Q: What does GGA-PBEsol give for BeCdSi₂As₄ (space group I-4, No. 82)?
A: The harmonic average of the effective mass of holes over crystal directions is 0.192 m₀, the Hill-averaged shear modulus GH is 42.48 GPa, the E_Hill is 106.9 GPa, the elastic stiffness coefficient c11 is 113.6 GPa and the elastic stiffness coefficient c12 is 52.52 GPa.

Task: estimate the GGA-PBEsol result for CuAgBi₂O₄ (space group C2/m, No. 12) (remark: doubtful).
Answer: harmonic average of the effective mass of holes over crystal directions 1.912 m₀

Task: estimate the rSCAN result for CsLiTe (space group P4/nmm, No. 129).
Answer: harmonic average of the effective mass of holes over crystal directions 0.794 m₀

Q: What does r²SCAN give for Li₃Ag₃Sb₂O₈ (space group R3, No. 146) (remark: doubtful)?
A: The harmonic average of the effective mass of holes over crystal directions is 3.838 m₀.

Task: estimate the optB88-vdW result for CdInGaSe₂Te₂ (space group C2, No. 5).
Answer: harmonic average of the effective mass of holes over crystal directions 0.194 m₀ and energy relative to the composition-weighted average of CdGa₂Se₂Te₂ and CdIn₂Se₂Te₂ in their C2 forms 2.030 meV/atom

Q: What does r²SCAN+D3(BJ) give for CaZrP2O8 (space group C2/m) (remark: doubtful)?
A: The harmonic average of the effective mass of holes over crystal directions is 3.424 m₀.

Q: What does PBEsol+D3 give for NaAgIn2Se3Te (space group P1)?
A: The harmonic average of the effective mass of holes over crystal directions is 0.232 m₀.

Q: What does DFT-LDA give for Cu₂TeCl₆ (space group R-3, No. 148) (remark: doubtful)?
A: The harmonic average of the effective mass of holes over crystal directions is 2.251 m₀.

Task: estimate the LDA+U result for PdHgF₆ (space group R-3, No. 148) (remark: doubtful).
Answer: harmonic average of the effective mass of holes over crystal directions 2.586 m₀

Q: What does BLYP give for CaSc₂TiO₆ (space group R-3, No. 148) (remark: doubtful)?
A: The harmonic average of the effective mass of holes over crystal directions is 1.204 m₀.

Task: estimate the GGA-PBEsol result for Cs2TlInO4 (space group P2/m) (remark: doubtful).
Answer: harmonic average of the effective mass of holes over crystal directions 1.056 m₀

Q: What does MN15-L give for Sc₂InAlN₄ (space group P2/m, No. 10) (remark: doubtful)?
A: The harmonic average of the effective mass of holes over crystal directions is 0.475 m₀.

Task: estimate the WC result for Ti2SnO6 (space group P-31m).
Answer: harmonic average of the effective mass of holes over crystal directions 1.234 m₀

Q: What does r²SCAN give for FeSeS (space group Pmn21)?
A: The harmonic average of the effective mass of holes over crystal directions is 0.750 m₀.

Task: estimate the optB86b-vdW result for BeCd₂O₃ (space group Imm2, No. 44) (remark: doubtful).
Answer: harmonic average of the effective mass of holes over crystal directions 0.356 m₀

Q: What does optB86b-vdW give for ordered In₀.₅Ga₀.₅Br₃ (space group C2, No. 5)?
A: The harmonic average of the effective mass of holes over crystal directions is 1.516 m₀.